DFT results

- Hf2ZrMoN4 (P4mm, #99): DFT-PBEsol density of states N(E) averaged over approximately E_F ± 0.2 eV 0.455 states/eV per atom
- InB3P4 (P-43m): GFN1-xTB (tight binding) (remark: without LO-TO splitting) highest optical phonon frequency at Γ 607 1/cm
- NbVN2 (P3m1, #156), +2% uniaxial deformation along [1-100], cell otherwise fixed: PET-MAD-S 1.6 (machine-learned potential) E(ε) − E(0) 3.896 meV atom⁻¹, uniaxial normal stress (compression negative) 5.260 GPa
- CsCl-type MgPd (Pm-3m): DFT-PBE crystallographic density D_x 6.697 g/cm3, mean NN distance 2.761 Å, lattice parameter along the a axis 3.188 Å, average Pd-site bond length (8 nearest neighbors) 2.761 Å; vs experiment: a = 3.17 Å (B2)
- Bi4Sb2Te9, ultrathin sheet, in-plane ε_xx = ε_yy = +0.5%: DFT-PBEsol ionization potential 5.19 eV
- omega-phase Nb: DFT-PBE crystallographic density D_x 8.367 g/cm3, mean NN distance 2.674 Å, lattice parameter along the a axis 4.888 Å, lattice constant c 2.674 Å, mean distance between the Nb site and its first-shell neighbors 2.998 Å; vs experiment: Nb (Im-3m): density 8.55 g/cm³ (annealed sheet)
- Ni6GeSi (P4/mmm, #123), (001) biaxial strain, ε = -1%: DFT-PBEsol E(ε) − E(0) 2.198 meV atom⁻¹, average in-plane normal stress (+ tensile, − compressive) -3.418 GPa
- AlBP2 (R3m, #160): DFT (LDA) average volume per atom 15.6 Å^3/atom
- SnGeSi2O8 (Cmm2, #35), under biaxial strain of +1.6% in the (100) plane, other dimensions fixed: rigid-ion Morse (force field) E(ε) − E(0) 9.211 meV atom⁻¹, average in-plane normal stress (+ tensile, − compressive) 9.423 GPa
- MnFeNi6 (P4/mmm): MACE-MPA-0 (machine-learned potential) average volume per atom 11.3 Å^3/atom
- Cu2TiWO6 (R3, #146): PET-OMAD-S (machine-learned potential) (remark: doubtful; without LO-TO splitting) highest optical phonon frequency at Γ 785 1/cm
- β-NiAs2, (001) biaxial strain, ε = -0.8%: LDA+SOC density of states N(E) averaged over approximately E_F ± 0.2 eV 0.386 states/eV per atom